First-principles data

At the r2SCAN meta-GGA level, orthorhombic AuRhFe2 (space group Pmmm) shows a distance between nearest iron atoms of 2.49 angstrom, a shortest Fe–Rh distance of 2.62 angstrom and a shortest Rh–Au distance of 2.75 angstrom. According to r2SCAN meta-GGA, orthorhombic Ga2Nb3Ti (space group Cmmm) has a shortest Ti–Nb distance of 2.75 angstrom and a shortest Nb–Ga distance of 2.76 angstrom.